Simulation summary

| Crystal | Symmetry | System | Theory | Remark | Mean high-frequency relative permittivity | Polarization-averaged long-wavelength refractive index |
|---|---|---|---|---|---|---|
| rhombohedral lithium cadmium zinc phosphide (Li₂CdZnP₂) | R3m | -2% (0001) biaxial strain | PBEsol | doubtful | 10.43 | 3.230 |